First-principles data

compound	space group	case	method	result
BN	F-43m	recoiling N atom, bonded to 4 B, 184-atom cell at 0 K, kicked along [0.32 -0.48 1], 26° from pointing at a bonded neighbour, on a line that passes 0.6 Å from the N atom 4.4 Å ahead	r2SCAN molecular dynamics	maximum excursion d_max of the primary knock-on atom (PKA) following a recoil of 11.9 eV 0.73 Å; maximum excursion d_max of the primary knock-on atom (PKA) following a recoil of 17.2 eV 0.91 Å; maximum excursion d_max of the primary knock-on atom (PKA) following a recoil of 24.8 eV 1.20 Å; maximum excursion d_max of the primary knock-on atom (PKA) following a recoil of 29.7 eV 1.45 Å; maximum excursion d_max of the primary knock-on atom (PKA) following a recoil of 35.7 eV 2.16 Å; maximum excursion d_max of the primary knock-on atom (PKA) following a recoil of 42.8 eV 2.36 Å
MoS2	-	Mo primary knock-on atom (PKA), 2H polytype, coordinated by 6 S, 150-atom supercell, T = 0 K, r2SCAN+rVV10 lattice parameters, recoil direction about 3° from [-1010] and 38° from the direction to a bonded neighbor, impact parameter 1.5 Å with the S atom 1.9 Å ahead	r2SCAN molecular dynamics	maximum excursion d_max of the primary knock-on atom (PKA) following a recoil of 35.7 eV 3.03 Å; maximum excursion d_max of the primary knock-on atom (PKA) following a recoil of 39.1 eV 4.11 Å; maximum excursion d_max of the primary knock-on atom (PKA) following a recoil of 42.8 eV 3.87 Å; maximum excursion d_max of the primary knock-on atom (PKA) following a recoil of 46.9 eV 4.09 Å; maximum excursion d_max of the primary knock-on atom (PKA) following a recoil of 51.4 eV 4.05 Å